compound & system & functional & remark & result \\
\hline
gaseous TeO2Cl2 & name: dichlorodioxotellurium & binary-encounter-Bethe (BEB) theory on G0W0 levels//ωB97X-D3(BJ) & this method missed its lab check & peak total electron-impact ionization cross section 13.1 Å² \\
α-cristobalite SiO$_{2}$(101) with 4.9 × 10¹⁴ OCH$_{3}$ cm⁻² & etch step (*O)3Si(OCH3) + HF(g) + HF(g) → (*O)3SiF + CH3OH(g) + HF(g) (HF replacing OCH3, with a second HF as the proton's relay), lateral cell size: 1.63 nm² & HSE06-D3(BJ)//r²SCAN+rVV10 with a ωB97M-V cluster correction & not checked against measurements & co-adsorption energy of both molecules before reaction (negative if bound) -0.89 eV; reaction energy (from the separated reactants to the separated products) -0.25 eV; reaction energy (from the separated reactants to the adsorbed products, before desorption) -1.29 eV; desorption energy of both gaseous products 1.04 eV \\
Ta at the Rh(111)‖3C-SiC(111) coincidence interface, SiC being Si-terminated & one solute per 0.75 nm² of interface, lattice-matched at 4:3 surface cells with a 30° twist, mismatch strain of 0.7% and 0.7% taken up by SiC & r²SCAN & this method missed its lab check; an idealized interface, with no sites tried inside the SiC; the conductor would break within itself first; includes a transfer of charge that parted faces wouldn't have & Rice-Wang change in the work of separation per solute atom (negative if embrittling) (solute on the SiC fracture surface) 3.80 eV; change in the work of separation per area (solute on the SiC fracture surface) 0.81 J/m² \\
dissociation of adsorbed SiCl$_{4}$ into adsorbed SiCl$_{3}$ and adsorbed Cl on Ni-terminated δ-Ni$_{2}$Si(100), axes ordered b < a < c, at a SiCl precoverage of 3.8 nm⁻² & periodic surface cell of 1.05 square nanometres & r²SCAN+rVV10//rev-vdW-DF2 & the same calculation in rev-vdW-DF2 missed its lab check on clean surfaces' barriers; the saddle is mainly another motion than the bond's breaking & activation barrier from the adsorbed reactant 0.40 eV; reverse activation barrier from the separately adsorbed products 1.62 eV \\
Pd substituting for one Al atom at a depth of 2.2 Å in Al/Ir-terminated IrAl(110) & - & r²SCAN+rVV10 on rescaled rev-vdW-DF2 geometries & the same calculation in rev-vdW-DF2 missed its lab check on pure metals & substitution energy (Pd taken from solid Pd, Al returned to solid Al) 3.35 eV; segregation energy (from the like site 4.4 Å deep, negative if this site is favored) -0.11 eV \\
clean (110) facet of RuO$_{2}$ & ordered monolayer of the carboxylic acid C7H6O2 (R-COOH → RCOO* + H*, R = phenyl, H* on a surface anion), 3.4 molecules per square nanometre, with 2 in the computational cell & optB88-vdW on rev-vdW-DF2 geometries & not checked against measurements; r2SCAN+rVV10's magnetism here may be an artefact; noisy by about 0.05 eV & work function of the uncoated surface 5.76 eV \\
the reaction Co(acac)2* → Co(CH3C(O)CHC(CH2)O)(acac)* + H* on Co/Si-terminated CoSi(100) precovered with 1.9 acac per nm² & 1.56 nm² cell, acac: acetylacetonate & rev-vdW-DF2 & this method missed its lab check on clean surfaces' barriers & activation barrier from the adsorbed reactant 1.20 eV \\
zincblende GaP & hydrogen-vacancy pair (H$_{i}$–v$_{P}$), charge -1, spin 1/2, about Cs symmetry, nucleus: Ga with 4 P at 2.35 to 2.37 Å, 3.97 Å from the atom with the most spin & HSE & the isotropic part lacks core polarization & principal ⁶⁹Ga hyperfine value (smallest in size) 131 MHz; principal ⁶⁹Ga hyperfine value (middle in size) 133 MHz; principal ⁶⁹Ga hyperfine value (largest in size) 153 MHz \\
(0001)-oriented β-Si$_{3}$N$_{4}$ with 6.0 NH$_{2}$ and 6.0 NH surface species per nm² & band of the scissor of NH2 bonded to Hf and Si (mixed with the scissor of NH2 bonded to Hf; 3 modes per cell) at the reacting site after the step N-HfCl2(NH2)* + NH3 → N-HfCl(NH2)2* + HCl (earlier: HfCl4 binds at N-H and loses Cl as HCl, then NH3 replaces the grafted group's Cl with NH2, releasing HCl), slab model with a cell area of 1.5 nm² & rev-vdW-DF2 & not checked against measurements; the product may have lower forms & infrared intensity (per cell, field normal to the surface) 18 km/mol \\
Si(110):H (1 H on each outermost Si) & recoil ejection of H from the surface, H recoil at polar 50° from the outward normal, random open azimuth, H outermost with 1 H-Si bond to the surface, 1.25 nm² slab cell, 0 K & r²SCAN molecular dynamics & not checked against measurements & outward kinetic energy left to the H once it has escaped (estimated after a recoil of 4.133 eV) 0.01 eV; outward kinetic energy left to the H once it has escaped (estimated after a recoil of 4.36 eV) 0.06 eV; outward kinetic energy left to the H once it has escaped (estimated after a recoil of 4.66 eV) 0.13 eV; outward kinetic energy left to the H once it has escaped (estimated after a recoil of 5.976 eV) 0.54 eV; outward kinetic energy left to the H once it has escaped (estimated after a recoil of 8.07 eV) 1.33 eV \\
initially clean Mo(110) with 4.8 Cl atoms added per nm² & recoil ejection of Cl from the surface, individual trajectory of chlorine recoiling perpendicularly outward from 0.01 Å below the slab's highest atom, initial kinetic energy 4.749 eV, 3 Cl–Mo bonds to the surface, 0 K, 0.84 nm² cell & r²SCAN molecular dynamics & - & kinetic energy of the Cl along the normal (at 10.28 fs) 4.11 eV; kinetic energy of the Cl along the normal (at 22.4 fs) 3.04 eV; kinetic energy of the Cl along the normal (at 36.72 fs) 2.11 eV; kinetic energy of the Cl along the normal (at 50.86 fs) 1.53 eV; kinetic energy of the Cl along the normal (at 71.02 fs) 1.08 eV; kinetic energy of the Cl along the normal (at 94.45 fs) 0.85 eV \\
atomic O adsorbed on Ir(211) precovered with 1.6 (MeCp) per nm² & 1.82 nm² cell & rev-vdW-DF2 & - & shortest bond from adsorbate O to surface Ir 1.92 Å \\